Simulation summary

Crystal, Symmetry, Theory, Result, measured
Sr3Ga4Ge4, C2/m, "phonons alone in r²SCAN, at 300 K", "mean free path of electrons at 300 K in r2SCAN, with any correction for spin-orbit coupling 7.0 nm; phonon-limited resistivity at 300 K 55.30 μΩ cm", -
IrZn, P-6m2, "the Boltzmann equation for a metal (on r²SCAN's electron-phonon coupling, with PBEsol's spin-orbit correction)", "mean free path of electrons at 300 K in r2SCAN, with any correction for spin-orbit coupling 9.2 nm; phonon-limited resistivity at 300 K in r2SCAN, with any correction for spin-orbit coupling 10.22 μΩ cm; resistivity at 300 K of a square wire 8 nm wide in r2SCAN, with any correction for spin-orbit coupling 11.1 μΩ cm; Drude lifetime of the electrons at 300 K in r2SCAN, with any correction for spin-orbit coupling 10.7 fs; ratio of the highest to the lowest resistivity by direction 2.81; phonon-limited resistivity at 300 K along the best direction 5.83 μΩ cm", -
LaZr₄N₅, I4/m, "phonons alone in r²SCAN, at 300 K", "mean free path of electrons at 300 K in r2SCAN, with any correction for spin-orbit coupling 3.9 nm; phonon-limited resistivity at 300 K in r2SCAN, with any correction for spin-orbit coupling 25.60 μΩ cm", -
LuPdGa₂, Cmcm, "the Boltzmann equation for a metal (on r²SCAN's electron-phonon coupling, with PBEsol's spin-orbit correction)", "mean free path of electrons at 300 K in r2SCAN, with any correction for spin-orbit coupling 8.1 nm; phonon-limited resistivity at 300 K in r2SCAN, with any correction for spin-orbit coupling 20.46 μΩ cm; resistivity at 300 K of a square wire 8 nm wide in r2SCAN, with any correction for spin-orbit coupling 34.2 μΩ cm; Drude lifetime of the electrons at 300 K 11.0 fs; ratio of the highest to the lowest resistivity by direction in r2SCAN, with any correction for spin-orbit coupling 1.16; phonon-limited resistivity at 300 K along the best direction in r2SCAN, with any correction for spin-orbit coupling 19.05 μΩ cm", -
LaSnO, P4/nmm, "the Boltzmann equation for a metal (on r²SCAN's electron-phonon coupling, with PBEsol's spin-orbit correction)", "mean free path of electrons at 300 K in r2SCAN, with any correction for spin-orbit coupling 5.3 nm; phonon-limited resistivity at 300 K in r2SCAN, with any correction for spin-orbit coupling 47.12 μΩ cm; resistivity at 300 K of a square wire 8 nm wide in r2SCAN, with any correction for spin-orbit coupling 52.9 μΩ cm; Drude lifetime of the electrons at 300 K in r2SCAN, with any correction for spin-orbit coupling 5.5 fs; ratio of the highest to the lowest resistivity by direction 10.80; phonon-limited resistivity at 300 K along the best direction 32.87 μΩ cm", -
C54 TiSi2, Fddd, "phonons alone in r²SCAN, at 300 K", "mean free path of electrons at 300 K in r2SCAN, with any correction for spin-orbit coupling 12.2 nm; phonon-limited resistivity at 300 K 11.13 μΩ cm", "resistivity = 15 μΩ cm (C54, approximate)"
Ti₂Ni₃Cu₃, R32, "phonons alone in r²SCAN, at 300 K", "mean free path of electrons at 300 K in r2SCAN, with any correction for spin-orbit coupling 7.8 nm; phonon-limited resistivity at 300 K 31.56 μΩ cm", -
Sc₅SbSe₅, C2/m, "the Boltzmann equation for a metal (on r²SCAN's electron-phonon coupling, with PBEsol's spin-orbit correction)", "mean free path of electrons at 300 K in r2SCAN, with any correction for spin-orbit coupling 6.8 nm; phonon-limited resistivity at 300 K 35.82 μΩ cm; resistivity at 300 K of a square wire 8 nm wide in r2SCAN, with any correction for spin-orbit coupling 46.6 μΩ cm; Drude lifetime of the electrons at 300 K in r2SCAN, with any correction for spin-orbit coupling 12.5 fs; ratio of the highest to the lowest resistivity by direction in r2SCAN, with any correction for spin-orbit coupling 1.38; phonon-limited resistivity at 300 K along the best direction in r2SCAN, with any correction for spin-orbit coupling 31.96 μΩ cm", -